| Compound | System | Theory | Remark | Transition-state energy relative to the adsorbed state [eV] | Transition-state energy relative to the separated reactants [eV] |
|---|---|---|---|---|---|
| α-cristobalite SiO2(101) terminated by 4.9 non-geminal single silanol groups per nm² | reaction O-Mn(EtCp)* + NH3 → O-Mn(NH2)* + EtCpH (co-reactant's ligand exchange; following O-H* + Mn(EtCp)2 → O-Mn(EtCp)* + EtCpH; the grafted Mn is bonded to one O and one OH of the surface), surface cell area 1.63 nm² | RPBE//r2SCAN+rVV10 | r2SCAN+rVV10 missed its lab check on barriers; a lower path may exist | 1.04 | 0.69 |